Calculated properties

Within r2SCAN meta-GGA, LiAcCrH6 [P-6m2, hexagonal] is found to have a formation energy from the elements of -0.4 eV atom⁻¹.
Rb2SrCeTe4 [P2/m, monoclinic] was studied in r2SCAN+rVV10, where its formation energy from the elements equals -1.6 eV atom⁻¹.